We ran HISS on the (101) facet of RuIrCu in #129 (10.4 Å thick layer) and found that its workfunction is 4.64 eV.
When Hf₃VAl₂C₂ in #156 is calculated with PET-OMat-S (machine-learned potential), the volume per atom is 15.5 Å3/atom.
When Au₂Rh₂Ge₂Se₅S₃ in #8 is calculated with PBEsol (remark: doubtful: the gap is so narrow that the bands may be crossed or inverted), the calculated bandgap is 0.10 eV.
When a sheet of TaPdTe5 in Cmcm (2 layers) is calculated with TASK, the workfunction is 4.62 eV.
We ran PBEsol on K₂CdGeO₄ in #82 and found that its calculated minimum direct band gap is 2.477 eV.
When the (101̄0) facet of IrRhPd in #164 (9.4 Å thick layer) is calculated with HSE06, the calculated bandgap is 0.00 eV.
When a (100) film of MgAg2Cu (about 10 Å thick ({110} on the underlying tetragonal axes)) is calculated with LDA, the workfunction is 4.33 eV.
When InAuAs₂ in #12 is calculated with r2SCAN+SOC, the near-Fermi-level density of states (DOS, window half-width ≈ 0.2 eV) is 0.217 states/eV per atom and the avg. Fermi velocity vF is 9.251 10⁵ m/s.
When Zr₃CoNi₂Al₃ in #189 is calculated with SevenNet-0 (machine-learned potential), the volume per atom is 16.0 Å3/atom.
We ran r2SCAN+D3(BJ) on a platinum atom occupying a calcium lattice site in ilmenite-type calcium stannate (substitution level 1/6) (remark: doubtful: it includes the strain energy of another functional's geometry) and found that its substitutional energy is 8.31 eV.
When the (110) surface of LaTa2Fe3 in P4/mmm (4.3 Å film) is calculated with AM05, the workfunction is 2.84 eV.
When Pd substituting for Ag in α′-Ag3In in Pm-3m (1 in 24) is calculated with HSE06 (remark: doubtful), the near-Fermi-level density of states (DOS, window half-width ≈ 0.4 eV) is 0.283 states/eV per atom.
We ran HSE06 on Si substituting for Ge in La3GeSe2 in C2/m (1 in 5) and found that its near-Fermi-level density of states (DOS, window half-width ≈ 0.4 eV) is 0.287 states/eV per atom.
When a neutral tellurium vacancy (next to 1 Cd, 2 Mg and 1 Zn) in Mg₂CdZnTe₄ in #38 (vs. pure elements, 48 atoms/cell) is calculated with HSE06, the defect formation energy is 3.16 eV.
When a lead atom occupying a tin lattice site in L12 Ni₃Sn in #221 (substitution level 1/8) is calculated with r2SCAN, the near-Fermi-level density of states (DOS, window half-width ≈ 0.4 eV) is 0.788 states/eV per atom.
When Os₄Sb₄TeS₃ in #1 is calculated with HSE06, the enthalpy of mixing ΔH_mix from the P21/c end members OsSbTe and OsSbS is 52.31 meV per atom.
When a silver atom occupying a mercury lattice site (site 2 of 3) in Hg₃Zn₂Se₅ in #8 (substitution level 1/9) is calculated with r2SCAN (remark: doubtful: the moment doesn't fit the electron count, so bands are partly filled on this k-mesh), the net spin magnetic moment per cell is 0.555 Bohr magnetons and the maximum atom-resolved spin moment is 0.073 Bohr magnetons.
When the (110) facet of Mg₄GaSn₅ in #123 (9.4 Å thick layer) is calculated with PET-MAD-S 1.6 (machine-learned potential), the surface formation energy is 0.48 J/m².
When YLu₃W₄N₁₂ in #5 is calculated with SevenNet-l3i5 (machine-learned potential), the ΔHf is -1.06 eV atom⁻¹.
We ran HSE06 on the (100) facet of ScAsTe in #129 (3.9 Å thick layer) and found that its calculated bandgap is 0.68 eV.
We ran r2SCAN on a (010)-oriented film of Ti₅In (t ≈ 12 Å, outermost Ti atoms replaced with Sc) and found that its total magnetic moment per atom is 0.64 μB per atom.
When the (010) facet of germanium dioxide in #33 (10.8 Å thick layer) is calculated with r2SCAN+rVV10, the VBM depth below vacuum is 8.14 eV.
We ran HSE06 on Cs₅CuSb₂ in #166 and found that its ΔHf is -0.41 eV atom⁻¹.
We ran GAM on Ga3Al2P3Sb2 in Cm and found that its calculated largest energy gap near the Fermi level is 0.712 eV and its calculated HOMO-LUMO energy gap ΔEHL is 0.712 eV.